- PrCo4B (space group P6/mmm): r2SCAN net moment without 4f moments 4.41 μB per formula unit, magnetisation without 4f moments 0.66 T, spin polarisation at Fermi level percent without 4f moments -31
- Cs2Er2US6 (space group C2/m): r²SCAN+rVV10 net moment without 4f moments 0.00 μB per formula unit
- rhombohedral K$_{4}$Dy$_{3}$PuS$_{8}$ (space group R-3m, no. 166): r²SCAN+rVV10 net moment without 4f moments 5 μB per formula unit, magnetisation without 4f moments 0.14 T
- orthorhombic Tb$_{3}$OsO$_{7}$ (space group Cmcm, no. 63): r2SCAN net moment without 4f moments 0.00 μB per formula unit
- orthorhombic Ho$_{2}$FeC$_{4}$ (space group Ibam, no. 72): r2SCAN net moment without 4f moments 0.00 μB per formula unit
- Pb2TbUS6 (space group R3): r²SCAN+rVV10 net moment without 4f moments 0.00 μB per formula unit
- hexagonal Er$_{2}$Co$_{12}$P$_{7}$ (space group P-6, no. 174): r2SCAN net moment without 4f moments 6.63 μB per formula unit, magnetisation without 4f moments 0.32 T, spin polarisation at Fermi level percent without 4f moments 24
- rhombohedral Cs$_{3}$Pm$_{3}$PuS$_{8}$ (space group R-3m, no. 166): r²SCAN+rVV10 net moment without 4f moments 0.00 μB per formula unit
- ErCo4B (space group P6/mmm): r2SCAN net moment without 4f moments 4.5 μB per formula unit, magnetisation without 4f moments 0.72 T, spin polarisation at Fermi level percent without 4f moments -30
- rhombohedral Nd$_{7}$NiBr$_{12}$ (space group R-3, no. 148): r²SCAN+rVV10 net moment without 4f moments 0.00 μB per formula unit
- orthorhombic Dy$_{2}$NpN$_{4}$ (space group Pbam, no. 55): r2SCAN net moment without 4f moments 0.00 μB per formula unit
- Na4Dy3PuS8 (space group R-3m): r2SCAN net moment without 4f moments 5 μB per formula unit, magnetisation without 4f moments 0.16 T